DFT results

Calculations on a (110)-oriented cubic Sc2ZnGa surface (space group Fm-3m) (thickness t = 11.7 Å) with DFT-r2SCAN yield a mean nearest-neighbor separation of 2.875 Å, a film thickness (nucleus to nucleus) of 9.510 Å and a minimum atomic pair distance r_min of 2.859 Å.

Calculations on a (11-20)-oriented hexagonal Ta2CN surface (space group P-6m2) (thickness t = 4.5 Å) with DFT-r2SCAN yield a mean nearest-neighbor separation of 2.095 Å, a film thickness (nucleus to nucleus) of 2.795 Å and a minimum atomic pair distance r_min of 2.046 Å.

Calculations on a (10-10)-oriented hexagonal TiFeP surface (space group P-62m) (thickness t = 10.2 Å) with DFT-PBEsol yield a mean nearest-neighbor separation of 2.337 Å, a film thickness (nucleus to nucleus) of 9.140 Å and a minimum atomic pair distance r_min of 2.233 Å.

With DFT-r2SCAN, we obtain for a (001)-oriented tetragonal La2AsSe surface (space group I4_1/amd) (thickness t = 6.1 Å) a mean nearest-neighbor separation of 3.011 Å, a film thickness (nucleus to nucleus) of 3.302 Å and a minimum atomic pair distance r_min of 2.984 Å.

With DFT-r2SCAN, we obtain for a (10-10)-oriented trigonal V2W surface (space group P-3m1) (thickness t = 14.7 Å) a mean nearest-neighbor separation of 2.516 Å, a film thickness (nucleus to nucleus) of 13.16 Å and a minimum atomic pair distance r_min of 2.361 Å.

Calculations on the (11-20) surface of Cs3RbNa2As2 (space group P3m1) (10.8 Å film) with DFT-r2SCAN yield a mean nearest-neighbor separation of 3.227 Å, a film thickness (nucleus to nucleus) of 9.519 Å and a minimum atomic pair distance r_min of 2.826 Å.

Calculations on a (10-10) film of CoPt (about 9 Å thick, with Ni for the outermost Pt) with DFT-PBEsol yield a mean nearest-neighbor separation of 2.466 Å, a thickness between the outermost atoms of 7.018 Å and a distance from a substituted site to the nearest host atom in the film of 2.475 Å.

With DFT-r2SCAN, we obtain for a (110)-oriented tetragonal YAg2Al2 surface (space group P4/nmm) (thickness t = 6.4 Å) a mean nearest-neighbor separation of 2.667 Å, a film thickness (nucleus to nucleus) of 4.413 Å and a minimum atomic pair distance r_min of 2.488 Å.

Calculations on a nanosheet of monoclinic Hf2ZrSe4Te2 (space group Cm) (N = 2 layers) with HSE06+D3 yield a mean nearest-neighbor separation of 2.705 Å, a thickness between the outermost atoms of 9.951 Å and an average interlayer spacing of 6.577 Å.

With DFT-r2SCAN, we obtain for a (311)-oriented cubic BaBi3 surface (space group Pm-3m) (thickness t = 7.6 Å) a mean nearest-neighbor separation of 3.301 Å, a film thickness (nucleus to nucleus) of 6.141 Å and a minimum atomic pair distance r_min of 2.972 Å.

With DFT-HSE06, we obtain for the (11-20) surface of HgSnSe (space group P3m1) (6.2 Å film) a mean nearest-neighbor separation of 2.880 Å, a film thickness (nucleus to nucleus) of 6.140 Å and a minimum atomic pair distance r_min of 2.662 Å.

Calculations on a (100)-oriented monoclinic Fe4Pt2Pd3 surface (space group C2/m) (thickness t = 12.0 Å) with DFT-r2SCAN yield a mean nearest-neighbor separation of 2.594 Å, a film thickness (nucleus to nucleus) of 10.80 Å and a minimum atomic pair distance r_min of 2.528 Å.

With DFT-r2SCAN, we obtain for a (11-20)-oriented rhombohedral Ba3Au surface (space group R-3m) (thickness t = 11.5 Å) a mean nearest-neighbor separation of 3.544 Å, a film thickness (nucleus to nucleus) of 9.361 Å and a minimum atomic pair distance r_min of 3.194 Å.

With DFT-r2SCAN, we obtain for the (10-11) surface of La2PtAl6Si4 (space group R-3m) (7.2 Å film) a mean nearest-neighbor separation of 2.536 Å, a film thickness (nucleus to nucleus) of 6.370 Å and a minimum atomic pair distance r_min of 2.408 Å.

With DFT-r2SCAN, we obtain for the (10-10) surface of Ti3Co2Au3 (space group P-62m) (5.9 Å film) a mean nearest-neighbor separation of 2.462 Å, a film thickness (nucleus to nucleus) of 4.528 Å and a minimum atomic pair distance r_min of 2.331 Å.

With DFT-PBEsol, we obtain for a (110)-oriented tetragonal germanium ditelluride surface (space group I-42d) (thickness t = 12.3 Å) a mean nearest-neighbor separation of 2.679 Å, a film thickness (nucleus to nucleus) of 10.45 Å and a minimum atomic pair distance r_min of 2.605 Å.